Simulation summary

an anatase TiO2 supercell of 8 formula units with 1 Ti replaced by Mg and 1 O vacancy (lowest-energy arrangement identified, unstressed, Cm, a ≤ b in the ideal anatase setting) was studied in LDA (remark: not checked against measurements; the anatase cell is probably only metastable; an anion lies between two sites, so this means little; includes local shifts around the defects), where its site-averaged Ti polar displacement δa equals 0.000 Å, its average b-axis polar displacement of titanium atoms equals 0.004 Å and its average c-axis polar displacement of titanium atoms equals 0.005 Å. rutile TiO2 with 2 Ga for Ti and 1 O vacancy in 8 formula units (lowest arrangement found, (110) film at +2% biaxial strain, space group P1, the ideal rutile cell's axes a ≤ b) was studied in LDA (remark: not checked against measurements; for one orientation of the dopants; undoped rutile TiO2 comes out much too soft; includes local shifts around the defects), where its site-averaged Ti polar displacement δa equals 0.094 Å, its average b-axis polar displacement of titanium atoms equals 0.001 Å and its average c-axis polar displacement of titanium atoms equals 0.066 Å. Within GGA-PBEsol, the perovskite modification of SrTiO3 ((111) film clamped to the lattice of SrRuO3, space group R3c, pseudocubic axes a ≤ b ≤ c) (remark: not checked against measurements; functionals disagree on whether it's polar; omits the quantum motion that keeps real SrTiO3 non-polar) is found to have a site-averaged Ti polar displacement δa of 0.053 Å, an average b-axis polar displacement of titanium atoms of 0.053 Å and an average c-axis polar displacement of titanium atoms of 0.052 Å. the perovskite modification of BaTiO3 ((001)-oriented film under +3% biaxial strain, Amm2 phase, pseudocubic axes with a ≤ b) was studied in LDA (remark: not checked against measurements), where its site-averaged Ti polar displacement δa equals 0.161 Å, its average b-axis polar displacement of titanium atoms equals 0.161 Å and its average c-axis polar displacement of titanium atoms equals 0.000 Å.